BaSrCa2P2O (No. 107), uniaxial strain ∥ [001]: -0.5% by GGA-PBEsol → energy relative to the unstrained cell 0.166 meV/atom, uniaxial stress, positive in tension -0.449 GPa
beta-SrCN2, under +5.4% shear between [11-20] and [0001] by PET-MAD-S 1.6 (machine-learned potential) → energy relative to the unstrained cell 0.658 meV/atom, shear stress 0.231 GPa
NbP2 (C2/m), -0.5% biaxial strain in the (001) plane by AM05 → energy relative to the unstrained cell 0.869 meV/atom, mean in-plane stress, positive in tension -1.613 GPa
TiNbVW (F-43m), -0.75% biaxial strain in the (001) plane by PET-OMAD-S (machine-learned potential) → energy relative to the unstrained cell 0.942 meV/atom, mean in-plane stress, positive in tension -1.310 GPa